| Compound | Symmetry | Case | Method | Remark | Result |
|---|---|---|---|---|---|
| Ti4MoC4 | I4/m | - | DFT (r2SCAN) | - | compression modulus 230 GPa |
| CaMgP2O7 | P-1 | - | r²SCAN+U | - | D_calc 3.14 g/cm3; decomposition energy (negative if stable) 0 meV/atom |
| silver iridium oxide Ag2IrO4 | C2/m | - | DFT (r2SCAN) | - | elongation of the crystal's equilibrium form 1.01; Wulff shape flatness 1.73; area fraction of the dominant facet family in the Wulff shape 38 %; ⟨γ⟩_Wulff 0.706 J/m2; formation energy of a 5 nm nanoparticle -0.424 eV/atom; Wadell sphericity of the Wulff polyhedron 0.87 |
| ZnAl2GeN4 | Pmn2_1 | - | r²SCAN+rVV10 | - | atomic volume 10.8 A^3/atom |
| ScSeS | P-1 | - | DFT (r2SCAN) | - | D_calc 4.02 g/cm3; decomposition energy (negative if stable) 67 meV/atom; cohesive energy 4.87 eV/atom |
| Pd-Be compound PdBe2 | Fddd | - | DFT (r2SCAN) | - | formation energy from the elements -0.41 eV/atom |
| barium indium oxide Ba2In2O5 | Ima2 | - | r²SCAN for the defects, against the other code's G0W0 band edges | - | p-type limit of E_F − E_V(G0W0) 0.66 eV; depth of the n-type pinning level below the G₀W₀ quasiparticle CBM -0.36 eV |
| mercury zinc telluride Hg3ZnTe4 | I-42m | - | QSGW with the vertex | - | quasiparticle band gap from QSGW including vertex corrections 0.59 eV; minimum direct band gap from QSGW with vertex corrections 0.59 eV |
| PbAl2Ge2O8 | P-3 | - | r²SCAN+rVV10 | - | compression modulus 101 GPa |
| Ba5BiIr4O18 | P1 | - | r²SCANh | - | formation energy from the elements -1.72 eV/atom |
| GdLu3S6 | P21/m | - | DFT (r2SCAN) | the magnetic order is undecided | highest magnetic moment on any atom 6.99 μB; net magnetization 0.37 T; energy of the lowest non-ferromagnetic order relative to the ferromagnetic state 0.0 meV per magnetic atom |
| W-Mo compound W5Mo3 | P4/mmm | - | DFT (r2SCAN) | - | atomic volume 15.8 A^3/atom |
| dysprosium sulfide DyS2 | P4/nmm | - | DFT (r2SCAN) | - | atomic volume 19.6 A^3/atom |
| Ag2Al2Se3S | C2 | - | hybrid DFT (HSE06) | - | net spin moment 0.00 μB per atom |
| Sc-Ti-Al compound ScTi2Al5 | I4/mmm | - | DFT (r2SCAN) | - | signed spin polarisation of the current (majority +, minority −) 0.00 %; smallest unscreened plasma frequency for any polarisation direction 3.06 eV; largest principal value of the plasma frequency tensor 3.83 eV; resistivity–mean free path product 16.4 10⁻¹⁶ Ω m²; ρλ figure of merit along the optimum axis 15.0 10⁻¹⁶ Ω m²; resistivity times electron mean free path along the axis where the product is largest 20.0 10⁻¹⁶ Ω m² |
| Gd2Tl3Sn3 | Pmmm | (112) surface | DFT (r2SCAN) | on (112), next to Gd and Sn | r2SCAN H2(g) dissociative chemisorption barrier 0.77 eV; kinetic barrier to dissociation of surface-bound H2 with the r2SCAN meta-GGA 0.98 eV; transition-state energy E_TS for dissociative adsorption of H2 (r²SCAN) 0.77 eV |